{"formula": "the reaction 5 Ni(CH2CHCH2)2(g) + 3/2 [AlCl3]2(g) → Ni5Al3(s) + 11/2 C2H4(g) + 19/2 C2H2(g) + 9 HCl(g)", "xc": "RPBE//rev-vdW-DF2", "remark": "this method missed its lab check, putting depositions too far uphill", "reaction energy (electronic) [eV]": 23.33, "Gibbs free energy change at 200 °C for gaseous reactants and products each at 1 bar [eV]": 9.15, "Gibbs free energy change at 300 °C for gaseous reactants and products each at 1 bar [eV]": 6.55, "Gibbs free energy change at 400 °C for gaseous reactants and products each at 1 bar [eV]": 3.95}
{"formula": "amorphous In-Ga-Zn-O (In:Ga:Zn = 1:1:2)", "case": "O atom (bonded to 2 In, 1 Ga and 1 Zn; 3.10 Å from the defect) at interstitial H (charge +1; as a hydroxyl; nearest metals In at 2.5 Å, Zn at 2.5 Å, In at 2.7 Å, In at 2.7 Å and Zn at 2.7 Å)", "xc": "r²SCAN", "remark": "such values missed their lab check; a learned potential made the glass", "¹⁷O C_Q [MHz]": 3.12, "EFG asymmetry parameter η": 0.70}
{"formula": "Lu- and Ta-codoped o-HfO2 (Pca2₁), Lu at 3.12% and Ta at 3.12% of the cation sublattice", "case": "no applied stress, one SQS realization with cell contents Hf30LuTaO64", "xc": "LDA", "remark": "not checked against measurements", "lattice constant a [angstrom]": 5.184, "cell parameter b [angstrom]": 4.979, "unit-cell dimension along the c axis [angstrom]": 5.000}
{"formula": "Ru(0001) with a quarter monolayer of atomic oxygen adsorbed at hcp hollows in a (2×2) arrangement", "case": "C atom (bonded to 3 H and N; one of 3 alike) of intact adsorbed AlH3(NMe3), adsorbed at a surface density of 0.99 × 10¹⁴ per cm²", "xc": "r²SCAN ΔSCF on r²SCAN+rVV10 geometries", "remark": "not checked against measurements; at best metastable, as a reacted form is lower; the hole is probably overscreened in this small cell", "core-level C 1s binding-energy shift (relative to C bonded to 3 H and N in gaseous AlH3(NMe3), after adding the adsorbate-free surface's work function) [eV]": -1.18, "final-state (screening) part of the C 1s shift (relative to C bonded to 3 H and N in gaseous AlH3(NMe3), after adding the adsorbate-free surface's work function) [eV]": -1.46}
{"formula": "non-crystalline Ga2O3", "case": "O atom (neighbours Ga at 1.82 Å (which has 4 O), Ga at 1.91 Å (4 O), Ga at 2.05 Å (5 O); 1.87 Å from the defect) at an O vacancy (charge +1; the missing O was bonded to 3 Ga; nearest metals Ga at 1.7 Å, Ga at 2.0 Å, Ga at 2.3 Å, Ga at 3.3 Å and Ga at 3.3 Å)", "xc": "LAK on r²SCAN geometries", "remark": "not checked against measurements; a learned potential made the glass; this form is never the stable one in HSE06", "A_iso(¹⁷O) [MHz]": -59.8, "smallest-magnitude principal component of the oxygen-17 hyperfine interaction [MHz]": -48.3, "¹⁷O HFC tensor principal value of intermediate magnitude [MHz]": -48.7, "largest-magnitude principal value of the ¹⁷O hyperfine tensor [MHz]": -82.3}
{"formula": "adsorbate-free Si(001)-(2×1)", "case": "reaction Si2H6(g) → Si2H5* + H* (dissociative adsorption; Si2H5 goes to the Sb atom and H to the Si atom) at the two atoms of one dimer (bare Si and bare Sb), in-plane supercell area 2.36 nm²", "xc": "r²SCAN+rVV10", "remark": "this method missed its lab check on barriers; the saddle covers only part of the step", "activation energy from the adsorbed state [eV]": 0.34, "ΔE‡ measured from the infinitely separated reactants [eV]": -0.29}
{"formula": "rhombohedral GaInO4Zn", "sg": "R3m", "case": "substitutional Ir on the Zn site", "xc": "r²SCAN", "nearest-neighbour Ir–O distance, charge state +3 [angstrom]": 1.86, "Ir off-site displacement, q = +3 [angstrom]": 0.18, "nearest-neighbour Ir–O distance, charge state +2 [angstrom]": 1.94, "Ir off-site displacement, q = +2 [angstrom]": 0.23, "nearest-neighbour Ir–O distance, charge state +1 [angstrom]": 2.03, "Ir off-site displacement, q = +1 [angstrom]": 0.21}
{"formula": "tetragonal MoSi2(112) slab, Si-terminated, with adsorbed atomic Br", "xc": "RPBE//rev-vdW-DF2", "remark": "the same calculation in rev-vdW-DF2 missed its lab check", "ΔE_ads (negative for stable adsorption) [eV]": -2.89, "formation energy ΔE_f with respect to gaseous HBr and H2 [eV]": -1.30}
{"formula": "gaseous Ir(CO)(PH3)", "case": "name: carbonyl(phosphine)iridium", "xc": "B2GP-PLYP-D3(BJ)//ωB97X-D3(BJ)", "remark": "not checked against measurements; includes a large, rough spin-orbit shift", "IE_ad [eV]": 7.61, "VEA [eV]": 1.04, "electron affinity E(optimized neutral) − E(optimized anion) [eV]": 1.49}
{"formula": "amorphous MoO3 with 4.1 OH/nm² (model of the native oxide on Mo)", "case": "(benzene)(1,3-cyclohexadiene)ruthenium adsorbed, 1.46 nm² supercell, gas pressure 10 Pa", "xc": "transition-state theory on HSE06-D3(BJ)//r²SCAN+rVV10", "remark": "not checked against measurements; one patch of a glass that a learned potential made", "log10 of the equilibrium fractional coverage by the intact molecule at 250 °C, ignoring reactions": -0.3}
{"formula": "gaseous Fe(PF3)3", "case": "name: tris(trifluorophosphine)iron", "xc": "PBE0-D3(BJ)//ωB97X-D3(BJ)", "remark": "not checked against measurements; a ground state's spin is unsure", "electron affinity E(optimized neutral) − E(optimized anion) [eV]": 1.98, "anion VDE [eV]": 2.27}
{"formula": "gaseous tris(acetylacetonato)iridium (Ir(acac)3)", "case": "Ir atom (bonded to 6 O), isolated gas-phase molecule", "xc": "RPBE ΔSCF on r²SCAN+rVV10 geometries", "remark": "its lab check passed, but lacked some of these elements; its calibration, in a metal, may not carry over; less sure for a transition metal in a compound", "Ir 4f7/2 XPS binding energy on the vacuum scale with single-line experimental calibration [eV]": 67.06}
{"formula": "HNMe2 adsorbed on bare TiN(100)", "case": "not dissociated, surface concentration 0.86E14 cm-2", "xc": "rev-vdW-DF2", "remark": "the same calculation in r2SCAN+rVV10 missed its lab check", "binding energy to the surface (negative if bound) [eV]": -1.03}
{"formula": "AbA-BcB-stacked parallel H-MoTe2 bilayer", "case": "compressed along the stacking direction at 0.5 GPa, stacking written bottom first, anions in caps", "xc": "optB86b-vdW", "remark": "not checked against measurements", "potential step (top vacuum minus bottom vacuum) [mV]": -64.5, "interlayer shear frequency ω_S in the rigid-layer model [cm⁻¹]": 17.7, "interlayer breathing frequency ω_LB in the rigid-layer model [cm⁻¹]": 27.2, "splitting between the two highest valence bands at K [meV]": 76, "change in average atomic-site electrostatic potential from the bottom layer to the top layer [mV]": -60.5}
{"formula": "ferroelectric orthorhombic phase of HfO2 with 12.5% Ce on cation sites, the dopants filling neighbouring cation layers perpendicular to [100] one after another", "case": "Hf28Ce4O64 cell at its equilibrium lattice parameters", "xc": "LDA", "remark": "not checked against measurements", "ε_∞ (mean)": 5.53}
{"formula": "a 5-atom Ru cluster on bare wurtzite ZnO(10-10)", "case": "lowest heaped or upright form", "xc": "r²SCAN+rVV10", "minimum Ru-Ru interatomic distance in the cluster [angstrom]": 2.23, "distance to the nearest surface O atom [angstrom]": 2.13, "cluster net charge from Bader analysis [e]": 0.89, "cluster net spin magnetic moment from Hirshfeld analysis [μB]": 1.0, "binding energy of the cluster to the surface, relative to the free cluster in the same frozen geometry (positive if bound) [eV]": 6.55}
{"formula": "isolated neutral P–Kr atom pair", "case": "lowest-energy state found, with respect to the isolated atoms", "xc": "scalar-relativistic r²SCAN", "remark": "not checked against measurements", "interaction energy at a separation of 0.2 Å [eV]": 10127.3, "interaction energy at a separation of 0.25 Å [eV]": 6252.3, "interaction energy at a separation of 0.3 Å [eV]": 4063.2, "interaction energy at a separation of 0.35 Å [eV]": 2780.8, "interaction energy at a separation of 0.4 Å [eV]": 1993.6, "interaction energy at a separation of 0.45 Å [eV]": 1479.1}
{"formula": "free-standing Hf0.5Zr0.5O2 slab (parent phase: polar orthorhombic Pca21, orientation: (011), cation layers: 8)", "case": "polar axis c, Hf and Zr in alternate planes, at -3% biaxial strain, with 1 × (OH⁻ added on the positive face and H⁺ added on the negative face) per 35 Å² cell", "xc": "r²SCAN+rVV10", "remark": "not checked against measurements", "average bond length in cation layer 7 from the positive polar surface [angstrom]": 2.163, "average bond length in cation layer 8 from the positive polar surface [angstrom]": 2.105}
{"formula": "h-BN", "case": "substitutional In on the B site", "xc": "G0W0@r²SCAN + r²SCAN+rVV10 relaxation energies", "remark": "the host's gap may be too narrow; not converged with the cell's size; not checked against measurements", "trap level E_t − E_v (0/+) [eV]": 0.89}
{"formula": "reaction CHNH2* → CHNH* + H* on Si-terminated ZrSi2(021) (axes c < a < b)", "xc": "harmonic transition-state theory on RPBE//rev-vdW-DF2", "base-10 logarithm of the forward reaction rate constant in s⁻¹ at 200 °C": 5.6, "base-10 logarithm of the forward reaction rate constant in s⁻¹ at 300 °C": 6.9, "base-10 logarithm of the forward reaction rate constant in s⁻¹ at 400 °C": 7.8, "log₁₀(k_−1/s⁻¹), reverse step, per site with θ = 1 for each reacting adsorbate, T = 300 °C": 3.0}
{"formula": "amorphous WO3 with 4.1 OH/nm² (model of the native oxide on W)", "case": "aniline adsorbed, 1.46 nm² supercell, gas pressure 10 Pa", "xc": "transition-state theory on rev-vdW-DF2//r²SCAN+rVV10", "remark": "not checked against measurements; one patch of a glass that a learned potential made", "log10 of the equilibrium fractional coverage by the intact molecule at 250 °C, ignoring reactions": -4.8}
{"formula": "conversion of adsorbed CH3C(O)CHCHCHC and adsorbed oxygen into adsorbed CH2C(O)CHCHCHC and adsorbed OH on Rh(211)", "xc": "harmonic transition-state theory on rev-vdW-DF2", "remark": "this method missed its lab check on barriers; the barrier may be too low, as DFT didn't follow the whole path", "log10 k_fwd (s⁻¹ per site, unit coverages) at 200 °C": 0.1, "log10 k_fwd (s⁻¹ per site, unit coverages) at 300 °C": 2.2, "log10 k_fwd (s⁻¹ per site, unit coverages) at 400 °C": 3.7, "log₁₀(k_−1/s⁻¹), reverse step, per site with θ = 1 for each reacting adsorbate, T = 300 °C": 1.7}
{"formula": "the gas-phase reaction [AgMe]2 → 2 AgMe", "xc": "ωB97M(2)//PBE0-D3(BJ)", "remark": "not checked against measurements", "dissociation enthalpy at 298 K [kJ mol⁻¹]": 84.4}
{"formula": "amorphous In-Ga-Zn oxide (In:Ga:Zn = 1:2:1)", "case": "O atom (bonded to 1 In and 2 Ga; 3.50 Å from the defect) at an O vacancy holding one H (charge +1; as H on metal; the missing O was bonded to 1 Ga and 3 Zn; nearest metals Zn at 1.7 Å, Zn at 1.9 Å, Zn at 2.1 Å, Ga at 2.7 Å and In at 3.5 Å)", "xc": "LAK on r²SCAN geometries", "remark": "such values missed their lab check; a learned potential made the glass", "¹⁷O C_Q [MHz]": 5.77}
{"formula": "free-standing (0001) film of 6 cation layers cut from layered hexagonal (P63/mmc) AlN", "case": "bare slab, Miller indices for a 3.3 × 3.3 × 4.1 Å cell", "xc": "r²SCAN+rVV10", "remark": "not checked against measurements", "specific surface energy (mean of both faces) [J m⁻²]": 1.18, "ΔE vs. bulk WZ (P63mc) [meV per cation]": 441.0, "energy of the crystal that it was cut from relative to the bulk wurtzite (P63mc) phase [meV per cation]": 211.8, "abs. face-to-face vacuum-level offset [eV]": 0.00}
{"formula": "the aqueous cleavage of the Si-N bond of Si(NHSiH3)(OSiH3)(OH)-NHSiH3 (a cluster model of silicon oxynitride) by HF2⁻", "case": "3 further explicit waters, etchant at 1 mol/L, an alternative to the lowest path found, associative path", "xc": "PBE0-D3(BJ)/SMD//B3LYP-D4", "remark": "this method missed its lab check; ωB97M-V's Si-N barriers are far below those from measured etch rates", "Gibbs free energy of activation ΔG‡ at 25 °C for the greatest climb from the reactants or any previously reached minimum [kJ mol⁻¹]": 50.1}
{"formula": "tetragonal Hf2Si", "sg": "I4/mcm", "case": "substitutional C on the Si site", "xc": "GGA-PBEsol", "remark": "not checked against measurements", "E_f − E_f,min for C sites, Hf-rich limit bounded by zero native defect formation energy [eV]": 0.00, "E_f − E_f,min for C sites, Si-rich limit bounded by zero native defect formation energy [eV]": 2.11, "formation energy above that of the most favorable C site, for chemical potentials at the middle of their allowed range [eV]": 0.09}
{"formula": "amorphous In-Ga-Zn-O (In:Ga:Zn = 5:1:3)", "case": "In atom (bonded to 5 O; to 6 O without the defect; 2.35 Å from the defect) at an O vacancy holding one H (charge +1; as H on metal; the missing O was bonded to 3 In and 1 Ga; nearest metals Ga at 1.8 Å, In at 2.2 Å, In at 2.3 Å, In at 2.3 Å and In at 3.4 Å)", "xc": "LAK on r²SCAN geometries", "remark": "such values missed their lab check, which had only other elements; a learned potential made the glass", "C_Q (e²qQ/h) of ¹¹⁵In [MHz]": 146}
{"formula": "α-cristobalite SiO2(101) with 4.9 single silanols per nm²", "case": "etch step (*O)2GeF2 + HF(g) → (*O)GeF3 + *OH (HF breaking the Ge-O back bond; once the site has reacted with 1 HF; Ge in place of the reacting Si atom), 1.63 nm² cell", "xc": "HSE06-D3(BJ)//r²SCAN+rVV10", "computed band gap of the thin slab before the reaction step, including surface states [eV]": 7.48, "vacuum-aligned HOMO level of the starting slab [eV]": -9.28, "slab conduction band minimum (CBM) including surface states, relative to vacuum, before reaction [eV]": -1.80, "computed E_gap (thin slab, incl. surface states, products adsorbed) [eV]": 6.74}
{"formula": "amorphous In-Ga-Zn-O (In:Ga:Zn = 1:4:1)", "case": "Zn atom (neighbours O at 1.95, 2.02, 2.03, 2.10 and 2.33 Å; nearest metal Ga at 2.80 Å), no defects, quench #2", "xc": "r²SCAN", "remark": "not checked against measurements; a learned potential made the glass", "ΔE_B(Zn 1s, initial state) with respect to the pristine-film Zn average [eV]": 0.08}
{"formula": "gaseous Co(CNMe)", "case": "name: (methyl isocyanide)cobalt", "xc": "ωB97M-V//ωB97X-D3(BJ)", "remark": "not checked against measurements; spin-contaminated", "IE_ad [eV]": 5.48}
{"formula": "Zr adatom on the Si/Zr-terminated (111) surface of CrB-type ZrSi", "case": "without reconstruction, thermodynamically most stable termination", "xc": "r²SCAN", "remark": "this method missed its lab check on pure metals' adatoms; uses lower magnetic states in which it wasn't relaxed; the path runs obliquely to this direction", "migration barrier along [1-10] [eV]": 0.77, "E_f + E_m, diffusion ∥ [1-10], stoichiometric, 300 °C [eV]": 3.52, "diffusion barrier E_m perpendicular to [1-10] [eV]": 0.77, "activation energy Q for diffusion transverse to [1-10], formation plus migration, at exact stoichiometry and 300 °C [eV]": 3.52}